DFT results

r²SCAN+rVV10 gives AlBr<sub>3</sub> on an otherwise clean Cu(111) surface (molecularly adsorbed at 1.14 per nm²) a net Bader charge of the adsorbate of -0.08 e and a change in surface work function due to the adsorbate of 0.28 eV.

DFT (r2SCAN) predicts that interstitial O at the coincidence interface of NiAl(110) with bcc Ta(110) (one impurity atom per 0.70 nm², near-coincidence match of 2:3 surface cells, in-plane rotation 0°, misfit accommodated by straining the tantalum 0.1% and 0.1%) (remark: this method missed its lab check; an idealized interface, with no sites tried inside the Ta; the conductor would break within itself first) has a Rice-Wang change in work of separation per solute atom, solute on the NiAl fracture surface (negative if embrittling) of 1.16 eV and a solute effect on work of separation, ΔW<sub>sep</sub> per unit area, solute on the NiAl cleavage surface of 0.27 J m⁻².

scalar-relativistic r²SCAN predicts that an isolated system of one neutral strontium atom and one neutral tungsten atom (head-on approach along the lowest potential curve found, at the stated c.m. energy) (remark: not checked against measurements) has a turning-point distance for a collision energy of 300 eV of 0.940 Å, a turning-point distance for a collision energy of 1000 eV of 0.695 Å and a turning-point distance for a collision energy of 3000 eV of 0.513 Å.

rev-vdW-DF2 predicts that a parallel bilayer of SnSe2 on HfSe2 in AbC CaB stacking (sites lettered from the bottom, anions in capitals, strained to a common lattice) (remark: not checked against measurements) has a potential step (top vacuum minus bottom vacuum) of 75.8 mV.

HSE06 on r²SCAN+rVV10 geometries gives wurtzite-type GaN with scandium substituted on 29.2% of the cation sites (no applied stress, one quasirandom Ga<sub>34</sub>Sc<sub>14</sub>N<sub>48</sub> supercell, single-domain homogeneous reversal by way of the h-BN-type structure) (remark: not checked against measurements) a ferroelectric switching barrier of 243.9 meV per formula unit.

HSE06 (partly with r²SCAN force constants) + T-matrix and Boltzmann transport gives a Hf<sub>Si</sub> center in β-silicon carbide (uncharged defects, concentration 1×10^20 cm^-3) (remark: the same calculation in r2SCAN missed its lab check; from a small supercell, whose images affect the defect strongly) a mean inverse phonon lifetime at 2 THz from the defect mass difference alone of 2.9 ns⁻¹, a mean inverse phonon lifetime at 3 THz from the defect mass difference alone of 34 ns⁻¹, a mean inverse phonon lifetime at 4 THz from the defect mass difference alone of 520 ns⁻¹, a mean inverse phonon lifetime at 6 THz from the defect mass difference alone of 150 ns⁻¹, a mean inverse phonon lifetime at 8 THz from the defect mass difference alone of 67 ns⁻¹ and a mean inverse phonon lifetime at 12 THz from the defect mass difference alone of 63 ns⁻¹.

DFT (PBEsol) gives C diffusion along the coincidence interface of Rh(111) with N-terminated TiN(111) (matched at 16:13 surface cells, rotated by 13.9°, TiN strained by -0.4% and -0.4%) (remark: the same calculation in r2SCAN missed its lab check; an idealized interface) an E<sub>m</sub>(C_i) along [-101] of 1.37 eV and an E<sub>m</sub>(C_i) along [1-21] of 1.37 eV.

RPBE gives an adsorbed Al atom on Al/Ni-terminated NiAl(211) (CsCl structure) (unreconstructed surface) (remark: not checked against measurements) an E<sub>f</sub>^eff at 300 °C (relative to stoichiometric bulk) of 0.34 eV.